First-principles data

Nb2Hf2CN3 in P2/m, No. 10, Vac_C (q = 0), supercell size: 32 atoms, reference: pure elements; r2SCAN+SOC (remark: doubtful: it includes the strain energy of another functional's geometry); formation enthalpy 1.53 eV
(1 0 0) CdSbP surface in C2, No. 5, 4.4 Å thick film; HISS (remark: doubtful: it includes the strain energy of another functional's geometry); surface energy γ 0.44 J m-2
(0001) Mo3RbSe3 surface in P63/m, No. 176, 4.5 Å thick film; DFT (PBEsol); E_vac − E_VBM 4.31 eV
(0 0 1) Pd12Mo surface in Im-3, No. 204, 11.0 Å thick film; WC; calculated band gap Eg 0.00 eV
NbNi9Cu2 in P4/mmm, V substituting for Nb, 1 in 4; optPBE-vdW; density of electronic states g(E) within roughly 0.4 eV on either side of the Fermi level 1.173 states/eV per atom; spin polarization near EF -31.30 %; total spin magnetic moment of the cell 10.26 μ_B; maximum local spin moment 0.516 μ_B
HgCd5SSe5 in R3, No. 146, Cd_i (q = 0), supercell size: 24 atoms, reference: pure elements; DFT (r2SCAN); formation enthalpy 0.57 eV
HCoOCl in P63mc, (11-20) surface, 6.6 Å film; DFT (PBEsol); electron affinity 5.31 eV
Al2PtSrSi in I4mm, No. 107; DFT (PBEsol); formation energy from the elements -0.79 eV/atom
Co3U2Si in P63/mmc, No. 194, Ni_Co, 16.7% Ni doping; BEEF-vdW; density of electronic states g(E) within roughly 0.4 eV on either side of the Fermi level 1.480 states/eV per atom; spin polarization near EF 34.02 %
HfCu2S3 in C2/m, No. 12; DFT (PBEsol); incompressibility 62 GPa
Li2BeSn in F-43m; WC; density of electronic states g(E) within roughly 0.4 eV on either side of the Fermi level 0.054 states/eV per atom
Y8Sb3Te4S in R-3m, Mn substituting for Sb, 1 in 6; MACE-MPA-0 (machine-learned potential); substitution energy 3.64 eV
Al7Ag2Ca3 in R-3m, No. 166, Cd_Ag, 1 out of 8; DFT (PBEsol); substitution energy 0.43 eV
Ti5Te in Cmmm, neutral Ti vacancy (site 3 of 3), 36-atom cell; hybrid DFT (HSE06); density of electronic states g(E) within roughly 0.4 eV on either side of the Fermi level 0.778 states/eV per atom
PtHfSe3Te in C2/m, No. 12; rev-vdW-DF2; calculated band gap Eg 0.00 eV
GaCu2Y2 in C2/m, No. 12, Ga_Y (q = 0), supercell size: 35 atoms, reference: pure elements; DFT (PBEsol); formation enthalpy 0.44 eV
(10-11) BiFr2F6 surface in P-3m1, No. 164, 7.6 Å thick film; hybrid DFT (HSE06) (remark: doubtful: it includes the strain energy of another functional's geometry); surface energy γ 0.11 J m-2
Co3Zr2Si4 in P21/c, No. 14, Nb_Zr, 1 out of 8; MACE-MPA-0 (machine-learned potential); substitution energy 0.70 eV
PdPtTe3Se in P3m1, No. 156, atomically thin sheet, 1 monolayer; r2SCAN+D3(BJ); average nearest-neighbor distance ⟨dNN⟩ 2.646 Å; thickness between the outermost atoms 8.030 Å; lattice constant a 3.950 Å
Al4Ag6Ni5Cu in Fmm2, No. 42; hybrid DFT (HSE06); formation energy from the elements -0.06 eV/atom
(1 1 1) In2Ni6C surface in Fm-3m, No. 225, 8.6 Å thick film; PET-OMat-S (machine-learned potential); surface energy γ 1.25 J m-2
Cu4Sc3Ge4 in C2/m, No. 12, Zr_Sc (6-fold site), 1 out of 9; HSE12s; density of electronic states g(E) within roughly 0.4 eV on either side of the Fermi level 0.177 states/eV per atom
NbFeBa2O6 in Fm-3m, No. 225, Vac_Fe (q = 0), calculated in a cell of 40 atoms; LAK (remark: not the ground state); total spin magnetic moment of the cell 14.09 μ_B; maximum local spin moment 3.857 μ_B
Ta4InC2P in P-6m2, neutral P-on-C antisite, 32-atom cell, from the pure elements; DFT (r2SCAN); formation enthalpy 1.66 eV